gaseous NbF2Cl⁻, quartet, anion of: chlorodifluoroniobium by B2GP-PLYP-D3(BJ)//ωB97X-D3(BJ) (remark: a ground state's spin is unsure) → electronic spin-state splitting E_doublet − E_quartet 0.07 eV
gaseous Ni(OMe)2⁺, quartet, cation of: dimethoxonickel by PBE0-D3(BJ)//ωB97X-D3(BJ) (remark: the doublet is spin-contaminated, so the true gap may differ much; a ground state's spin is unsure) → electronic spin-state splitting E_doublet − E_quartet 0.14 eV
gaseous Fe(PF3)⁻, quartet, anion of: (trifluorophosphine)iron by B2GP-PLYP-D3(BJ)//ωB97X-D3(BJ) (remark: the doublet is spin-contaminated, so the true gap may differ much; spin-contaminated) → electronic spin-state splitting E_doublet − E_quartet 0.67 eV
gaseous Rh(O)H⁺, quartet, cation of: hydridooxorhodium by B2GP-PLYP-D3(BJ)//ωB97X-D3(BJ) (remark: the doublet is spin-contaminated, so the true gap may differ much) → electronic spin-state splitting E_doublet − E_quartet 0.43 eV
gaseous Nb(NtBu)Cl⁻, quartet, anion of: (tert-butylimido)chloroniobium by r²SCAN-D4//ωB97X-D3(BJ) (remark: the doublet is spin-contaminated, so the true gap may differ much; a ground state's spin is unsure) → electronic spin-state splitting E_doublet − E_quartet 0.24 eV
gaseous PdS⁺, quartet, cation of: palladium monosulfide by r²SCAN-D4//ωB97X-D3(BJ) (remark: the doublet is spin-contaminated, so the true gap may differ much) → electronic spin-state splitting E_doublet − E_quartet 0.23 eV
gaseous Ti(OMe), name: methoxotitanium by ωB97M-V//ωB97X-D3(BJ) (remark: the doublet is spin-contaminated, so the true gap may differ much; a ground state's spin is unsure) → electronic spin-state splitting E_doublet − E_quartet -0.06 eV
gaseous CoI(CO)2⁺, quartet, cation of: dicarbonyliodocobalt by B2GP-PLYP-D3(BJ)//ωB97X-D3(BJ) (remark: the doublet is spin-contaminated, so the true gap may differ much; a ground state's spin is unsure; an electronic state is unsure) → electronic spin-state splitting E_doublet − E_quartet -0.40 eV
gaseous IrI3⁺, quartet, cation of: iridium triiodide by r²SCAN-D4//ωB97X-D3(BJ) (remark: a ground state's spin is unsure) → electronic spin-state splitting E_doublet − E_quartet 0.29 eV
gaseous MoCp(NH2)⁺, quartet, cation of: amido(cyclopentadienyl)molybdenum by r²SCAN-D4//ωB97X-D3(BJ) (remark: the doublet is spin-contaminated, so the true gap may differ much) → electronic spin-state splitting E_doublet − E_quartet 0.46 eV
gaseous Si2⁺, quartet, cation of: disilicon by r²SCAN-D4//ωB97X-D3(BJ) (remark: the doublet is spin-contaminated, so the true gap may differ much) → electronic spin-state splitting E_doublet − E_quartet 0.20 eV
gaseous Zr(MeCp), name: (methylcyclopentadienyl)zirconium by B2GP-PLYP-D3(BJ)//ωB97X-D3(BJ) (remark: the doublet is spin-contaminated, so the true gap may differ much; a ground state's spin is unsure; an electronic state is unsure) → electronic spin-state splitting E_doublet − E_quartet -0.07 eV